1. Ru: the Ru(0001) surface with 1 F and 2 H added, structure 68a5b2: PBEsol relative energy (starting structure = 0) -3.80 eV
2. crystal of GaAs grown at anion share 0.1 and a temperature of 650 °C, with beryllium doping of 10^16.91 per cm³: HSE (33% exact exchange) defect energies in mass action (remark: in holes, at the solubility limit) log₁₀(doping limit/cm⁻³) 18.54